First-principles data

1. baddeleyite-type HfO2, pair made of S substituting for O and Mg substituting for Hf (S_O–Mg_Hf), q = +2, 3-coordinate O site, point group C1: RPBE at r²SCAN's lattice mean distance from S to 2 O neighbours (for the defect's S) 1.608 Å